r2SCAN+rVV10 predicts that the reaction H(surface) + HF(g) → F(surface) + H2(g) on F-exchanged Si(110):H (one H per top Si atom) with 0.8 H per nm² converted to F (1.25 nm² supercell) (remark: this method missed its lab check on metals) has a ΔE_r averaged over coverage from 0 to this value of -1.03 eV.